Ba4PbSn5O15 (P4/mmm) was studied in PBE, where its electron effective mass equals 0.17 m₀.

Within GLLB-SC, PbCdS2 (P3m1) (remark: doubtful) is found to have an electron effective mass of 0.48 m₀.

ordered Hf0.5Zr0.25Ti0.25O2 (Cm) (ε_biax = -3% in the (010) plane) was studied in GLLB-SC, where its electron effective mass equals 1.33 m₀.

Within LDA, Sr2ZrSnO6 (C2/m) is found to have an electron effective mass of 0.49 m₀.